Computed values

r²SCAN predicts that a substitutional Cr impurity at the Rh site (CrRh) in Mg1 O4 Rh2 in I4_1/amd (1 out of 8) has a computed max. energy gap near E_F of 1.543 eV and a computed E_gap (HOMO-LUMO) of 1.543 eV.
MACE-MPA-0 (machine-learned potential) gives a neutral Mg vacancy defect (VMg) in spinel magnesium indium oxide (relative to the pure elements, supercell of 28 atoms) a formation enthalpy of 8.06 eV.
PBEsol gives Fe1 Hf1 Se1 in F-43m an average volume per atom of 15.7 Å3/atom.
LDA predicts that the (001) surface plane of In1 N3 Sc2 in Immm (9.7 Å thick film) has a VBM depth below vacuum of 3.80 eV.
PBEsol predicts that CrFeO3 in R32 has a unit cell dimension a of 4.933 Å and a unit cell dimension c of 13.49 Å.
PBE predicts that a substitutional I impurity at the Se site (ISe) in ferroselite (iron diselenide) (1 out of 16) (remark: doubtful: it includes the strain energy of another functional's geometry) has an energy of substitution of 1.20 eV.
r²SCAN predicts that a neutral Si vacancy defect (VSi) (site 7 of 8) in Ge1 Si15 in Amm2 (32 atoms/cell) has a mean outward NN displacement Δr around the defect of -0.089 Å and a largest displacement of a host atom of 0.136 Å.
PBE predicts that a neutral Co-on-S antisite (4-fold site) in Co9S8 in I4/mmm (34-atom cell, Co-rich) has a formation enthalpy of 3.32 eV.
PW91 predicts that the (001) surface of BeHg2Zn in P21 (6.3 Å film) has a D(E) averaged from about 0.2 eV below to about 0.2 eV above E_F of 0.467 states/eV per atom.
LDA gives the (10-11) surface plane of R8 silicon (d_slab = 15.1 Å, hydrogen termination) a CBM depth below vacuum of 4.02 eV.
PET-MAD-S 1.6 (machine-learned potential) predicts that a substitutional Na impurity at the Sr site (NaSr) in Ga1 Ge1 H1 Sr1 in P3m1 (1 out of 9) has an energy of substitution of 1.66 eV.
PBE predicts that the (11-20) surface plane of Cd2 Te3 Zn1 in P3m1 (4.6 Å thick film) has a surface energy of 0.15 J/m^2.